Computed values

Q: What does optB86b-vdW give for CsGeI3 (space group R3m) (+0.5% biaxial strain in the (11-20) plane)?
A: The CBM effective mass is 0.23 m_0.

Q: What does DFT-PBEsol give for Cu₂GaAlO₄ (space group P3̄m1) ((0001) plane strained biaxially by +2.4%, remaining dimensions unchanged)?
A: The static εr is 10.2.

Task: estimate the DFT-r2SCAN result for LaLuO₃ (space group R3̄c).
Answer: a-axis lattice constant 5.971 Å, unit-cell edge length c 14.39 Å, volumetric mass density 8.113 g/cm³ and mean nearest-neighbor separation 2.226 Å

Task: estimate the DFT (LDA) result for GaAlP₂ (space group Cm).
Answer: formation energy per atom -0.52 eV/atom